Task: estimate the r²SCAN+rVV10 result for free-standing h-BN monolayer with one B vacancy, the 3 atoms bordering it swapped for O, plus one W adatom (relaxed adsorption geometry) (remark: this method missed its lab check).
Answer: distance from the sheet's mid-plane 2.54 Å

Task: estimate the HSE06-D3(BJ)//r²SCAN+rVV10 result for the reaction Cl* + SiHCl3 → H* + SiCl4 on (2×1)-reconstructed Si0.5Ge0.5(100) with each dimer atom capped by one Cl (A = 1.22 nm² per cell) (remark: r2SCAN+rVV10 missed its lab check on barriers; one random arrangement of the alloy).
Answer: activation barrier (from the adsorbed state) 1.75 eV and transition-state energy (relative to the separated reactants) 1.39 eV

Task: estimate the HSE06 on r²SCAN geometries result for an In atom (neighbours O at 2.05, 2.16, 2.16, 2.18 and 2.39 Å; nearest metal Zn at 3.05 Å; 2.12 Å from the defect) at an O vacancy (charge +1; the missing O was bonded to 2 In and 1 Ga; nearest metals In at 1.7 Å, In at 2.1 Å, Ga at 2.1 Å, Ga at 3.2 Å and Zn at 3.4 Å) in In-Ga-Zn oxide (amorphous, 2:1:2 metal atomic ratio) (remark: a learned potential made the glass; it may ionize in a larger cell; this form is never the stable one in HSE06).
Answer: net s spin on the atom (in its PAW sphere) 0.030 electrons, net p spin on the atom (in its PAW sphere) 0.029 electrons and net d spin on the atom (in its PAW sphere) 0.012 electrons

Q: What does transition-state theory on ωB97M-V//r²SCAN+rVV10 give for isopropoxodimethylaluminium adsorbed on a full inhibitor layer of bis(dimethylamino)dimethylsilane (bound by SiMe2(NMe2)2 + H* → SiC4H12N* + C2H7N; 2.1 per nm²) on amorphous SiO2 film surface with an areal OH density of 4.1/nm² (1.45 nm² periodic slab, gas held at 10 Pa) (remark: not checked against measurements; one patch of a glass that a learned potential made; the slab has a lower form; with estimated vibrations)?
A: The log10 of the equilibrium fractional coverage by the intact molecule, ignoring reactions (250 °C) is -3.1.

Task: estimate the r²SCAN + spin-orbit coupling result for MoSi2-type CuHf2 (cell and coordinates from the r²SCAN meta-GGA).
Answer: mean Fermi velocity 4.45 ×10⁵ m/s

Task: estimate the DFT-PBEsol result for a (001) superlattice of rutile TiO2 and SiO2 (1 and 1 cation planes in turn, stress-free, space group Cmmm, the ideal rutile cell's axes a ≤ b, single domain at 0 K and fixed strain) (remark: the same calculation in r2SCAN+rVV10 missed its lab check; undoped rutile TiO2 comes out much too soft).
Answer: permittivity between fields of ±1 MV/cm (normal to the layers) 174, polarization induced by 1 MV/cm (normal to the layers) 15.34 μC/cm² and energy density stored at 1 MV/cm (normal to the layers) 5.41 J/cm³

Task: estimate the PBE0-D3(BJ)//ωB97X-D3(BJ) result for the gas-phase dissociative electron attachment e⁻ + BMe2(NEtMe) → BMe(NEtMe)⁻ + CH3 (remark: not checked against measurements).
Answer: thermochemical threshold energy at 0 K 4.45 eV

Q: What does ωB97M-V//ωB97X-D3(BJ) give for gaseous VOF3 (name: trifluorooxovanadium)?
A: The O 2p share of the orbital emptied by vertical ionization is 66 %, the F 2p share of the orbital emptied by vertical ionization is 21 %, the V 3d share of the orbital emptied by vertical ionization is 11 % and the root-mean-square radius of the orbital emptied by vertical ionization is 1.4 Å.